r²SCAN+rVV10 run on Co2RhSe12Ta4 in No. 12 finished: (ρλ)_max (worst transport axis) = 766 ×10⁻¹⁶ Ω m²
r2SCAN meta-GGA run on Ca3RhSi3 in No. 63 finished: (ρλ)_max (worst transport axis) = 88.8 ×10⁻¹⁶ Ω m²
r2SCAN meta-GGA run on Pt5Sn in No. 155 finished: (ρλ)_max (worst transport axis) = 12.5 ×10⁻¹⁶ Ω m²
r2SCAN meta-GGA run on CaGaZn in No. 62 finished: (ρλ)_max (worst transport axis) = 22.0 ×10⁻¹⁶ Ω m²
r2SCAN meta-GGA run on GaLaMg in No. 62 finished: (ρλ)_max (worst transport axis) = 83.1 ×10⁻¹⁶ Ω m²
r2SCAN meta-GGA run on B2Ir2RhY in No. 65 finished: (ρλ)_max (worst transport axis) = 30.5 ×10⁻¹⁶ Ω m²
r2SCAN meta-GGA run on In2MgZn in No. 123 finished: (ρλ)_max (worst transport axis) = 8.52 ×10⁻¹⁶ Ω m²
r2SCAN meta-GGA run on FeGeIr4Zn2 in No. 123 finished: (ρλ)_max (worst transport axis) = 25.1 ×10⁻¹⁶ Ω m², transport spin polarization = 43 %
r2SCAN meta-GGA run on TaW in P21/m finished: (ρλ)_max (worst transport axis) = 8.09 ×10⁻¹⁶ Ω m²
r²SCAN+U run on Mg2Ni2O6Rh in No. 12 finished: (ρλ)_max (worst transport axis) = 60.5 ×10⁻¹⁶ Ω m², transport spin polarization = 100 %
r2SCAN meta-GGA run on Al2FePd9 in No. 123 finished: (ρλ)_max (worst transport axis) = 32.4 ×10⁻¹⁶ Ω m²
r2SCAN meta-GGA run on CuHfZn11 in No. 12 finished: (ρλ)_max (worst transport axis) = 22.9 ×10⁻¹⁶ Ω m²
r2SCAN meta-GGA run on Cu2Ge3Sr3 in No. 63 finished: (ρλ)_max (worst transport axis) = 78.3 ×10⁻¹⁶ Ω m²
r2SCAN meta-GGA run on B2HfW in No. 38 finished: (ρλ)_max (worst transport axis) = 37.5 ×10⁻¹⁶ Ω m²
r²SCAN+rVV10 run on Ag3SiTe4 in I-42m finished: (ρλ)_max (worst transport axis) = 32.2 ×10⁻¹⁶ Ω m²
r2SCAN meta-GGA run on Ga9Ir3Sr2 in No. 15 finished: (ρλ)_max (worst transport axis) = 61.6 ×10⁻¹⁶ Ω m²
r2SCAN meta-GGA run on HfPt6Sc5 in No. 71 finished: (ρλ)_max (worst transport axis) = 10.3 ×10⁻¹⁶ Ω m²
r2SCAN meta-GGA run on Al2FePt9 in No. 123 finished: (ρλ)_max (worst transport axis) = 14.4 ×10⁻¹⁶ Ω m²
r2SCAN meta-GGA run on Al3RuSc4 in No. 123 finished: (ρλ)_max (worst transport axis) = 28.4 ×10⁻¹⁶ Ω m²
r2SCAN meta-GGA run on Al2GePt5 in No. 55 finished: (ρλ)_max (worst transport axis) = 18.7 ×10⁻¹⁶ Ω m²
r2SCAN meta-GGA run on Ga8Pt3Sr3 in No. 12 finished: (ρλ)_max (worst transport axis) = 51.0 ×10⁻¹⁶ Ω m²
r2SCAN meta-GGA run on Pt2RhSr8 in No. 12 finished: (ρλ)_max (worst transport axis) = 54.9 ×10⁻¹⁶ Ω m²
r2SCAN meta-GGA run on Au6CuZn2 in No. 136 finished: (ρλ)_max (worst transport axis) = 10.9 ×10⁻¹⁶ Ω m²
r2SCAN meta-GGA run on NiAs-type iron monoantimonide finished: (ρλ)_max (worst transport axis) = 30.6 ×10⁻¹⁶ Ω m²